1. NiTiSnS3 (P21/m): r²SCAN bulk modulus B0 34 GPa
2. triclinic Ti11BaO20 (P-1): r²SCAN+U shortest Ti–O bond length 1.84 angstrom, shortest Ba–O bond length 2.68 angstrom
3. orthorhombic InAuTe2 (Pbcn): r²SCAN+rVV10 avg. Bader charge (Au) -0.27 e, avg. Bader charge (In) 0.81 e, avg. Bader charge (Te) -0.27 e
4. triclinic SrCo2As2O8 (P-1): r²SCAN+U C45 -2.1 GPa, C46 -0.7 GPa, C56 -4.8 GPa
5. rhombohedral ZnNa2K2As2 (R-3m): r²SCAN+rVV10 VB1–VB2 splitting 0.00 eV
6. rhombohedral BiRh4Sc3 (R-3m): r²SCAN bulk modulus B0 140 GPa
7. La3Rh7Ge2 (R-3m): r²SCAN ε2^inter(3 eV) 15, ε2^inter(5 eV) 7.8
8. WMoTe2Se2 (P3m1): r²SCAN+rVV10 mean atomic volume 23.0 A^3/atom